monoclinic C3H9ClSn (P21/m, #11), at 4 GPa by rVV10 => cell volume per atom 9.1 Å³ per atom
rhombohedral Rb2KCu3Bi2 (R-3m, #166) by hybrid DFT (HSE06) => ρ_calc 5.186 g/cc, average nearest-neighbor distance 3.067 Å, lattice parameter a 6.369 Å, cell parameter along the c axis 22.39 Å, average distance from the Bi site to its 3 nearest neighbors 2.614 Å